r2SCAN gives BaSr2Cu2 in P4/mbm, #127 a states at the Fermi level of 0.58 per eV per atom.

r2SCAN predicts that ScPd3Sn in Cmcm, #63 has a states at the Fermi level of 0.42 per eV per atom.

r2SCAN gives Pr2Co15Al2 in R-3m, #166 a states at the Fermi level of 0.67 per eV per atom.

r2SCAN predicts that Ca3Ni2Sn3 in Cmcm has a states at the Fermi level of 0.68 per eV per atom.

r2SCAN gives LaMg6Zn2 in P4/mmm, #123 a states at the Fermi level of 0.45 per eV per atom.

r2SCAN gives Y4Al2O in I4/mmm, #139 a states at the Fermi level of 0.33 per eV per atom.

r2SCAN gives Y3IrAg2 in Cmmm, #65 a states at the Fermi level of 0.62 per eV per atom.

r2SCAN gives Zr5S2 in C2/c, #15 a states at the Fermi level of 0.56 per eV per atom.

r2SCAN gives CaTlH in P4/nmm, #129 a states at the Fermi level of 0.25 per eV per atom.

r2SCAN gives Ca4AlSn3 in I4/mcm, #140 a states at the Fermi level of 0.12 per eV per atom.

r2SCAN gives VSbS2 in C2/c, #15 a states at the Fermi level of 0.36 per eV per atom.

r2SCAN gives Sc4IrGa3 in P4/mmm, #123 a states at the Fermi level of 0.43 per eV per atom.